Calculated properties

crystal, system, method, remark, K_VRH [GPa], G_H [GPa]
polar orthorhombic (Pca21) Hf0.75Zr0.25O2 with Ti on 6.25% of the cation sites, "fully relaxed Hf23Zr7Ti2O64 supercell, one special quasi-random structure", HSE06, not checked against measurements, 180, 107
"Pca2₁ Hf0.5Zr0.5O2 with 18.8% Tb on cation sites, compensated by vacancies on 4.69% of O sites", "fully relaxed Hf13Zr13Tb6O61 supercell, one special quasi-random structure", HSE06, not checked against measurements; the polar phase is strongly distorted; a more distorted form of the stress-free polar phase is lower, 193, 83
"monoclinic HfO2 of space group P21/c doped with Al (3.12% of cation sites) and Sc (3.12% of cation sites), compensated by vacancies on 1.56% of O sites", "fully relaxed Hf30AlScO63 supercell, one special quasi-random structure", r2SCAN+rVV10, not checked against measurements, 197, 102
monoclinic (P21/c) Hf0.5Zr0.5O2 with La on 12.5% of the cation sites and Mo on 6.25% of the cation sites, "stress-free, one quasi-random Hf13Zr13La4Mo2O64 cell", r2SCAN+rVV10, not checked against measurements; the monoclinic phase is strongly distorted, 146, 62
"tetragonal (P42/nmc) HfO2 co-doped with La on 12.5% and Si on 6.25% of the cation sites, with compensating vacancies on 3.12% of the O sites", "fully relaxed Hf26La4Si2O62 supercell, one special quasi-random structure", r2SCAN+rVV10, "not checked against measurements; the tetragonal cell is distorted, and is tetragonal only on average", 190, 56
polar o-HfO2 co-doped on the cation sublattice with Ba (6.25%) and Ta (12.5%), "fully relaxed Hf26Ta4Ba2O64 supercell, one special quasi-random structure", LDA, not checked against measurements, 211, 104
lanthanum- and gadolinium-doped Pca2_1 Hf0.5Zr0.5O2 with the two dopants on 6.25% and 6.25% of the cation sites respectively and 3.12% of the O sites vacant for charge compensation, "fully relaxed Hf14Zr14La2Gd2O62 supercell, one special quasi-random structure", r2SCAN+rVV10, not checked against measurements, 202, 89
yttrium- and germanium-doped Pca2_1 HfO2 with the two dopants on 12.5% and 6.25% of the cation sites respectively and 3.12% of the O sites vacant for charge compensation, "fully relaxed Hf26Y4Ge2O62 supercell, one special quasi-random structure", PBEsol, not checked against measurements, 187, 83
monoclinic P21/c HfO2 co-doped with Al (9.38%) and P (9.38%) on the cation sublattice, "fully relaxed Hf26Al3P3O64 supercell, one special quasi-random structure", r2SCAN+rVV10, not checked against measurements, 188, 83
polar orthorhombic (Pca21) Hf0.5Zr0.5O2 with Mg on 6.25% of the cation sites and Nb on 12.5% of the cation sites, "stress-free, one quasi-random Hf13Zr13Nb4Mg2O64 cell", r²SCAN, not checked against measurements, 188, 102
gallium- and scandium-doped Pca2_1 Hf0.5Zr0.5O2 with the two dopants on 3.12% and 3.12% of the cation sites respectively and 1.56% of the O sites vacant for charge compensation, "fully relaxed Hf15Zr15GaScO63 supercell, one special quasi-random structure", LDA, not checked against measurements, 226, 103
"vacancy-compensated Pr-doped HfO2 (monoclinic, P21/c) with 18.8% Pr on cation sites and 4.69% vacancies on O sites", "fully relaxed Hf26Pr6O61 supercell, one special quasi-random structure", r2SCAN+rVV10, not checked against measurements, 163, 78